compound & system & theory & mean length of its N-Si bonds to the surface (before the kick) [Å] & Bader charge of the kicked N (before the kick) [e] & mean Bader charge of the Si bonded to it (before the kick) [e] \\
\hline
β-Si₃N₄(0001) covered with NH₂ (6.0 nm⁻²) and NH (6.0 nm⁻²) & recoil ejection of N from the surface, N bonded to 3 Si atoms of the slab and 2.10 Å lower than the highest atom, initial velocity along the outward normal, 1.50 nm² supercell, T = 0 K & r²SCAN & 1.73 & -2.31 & 3.08 \\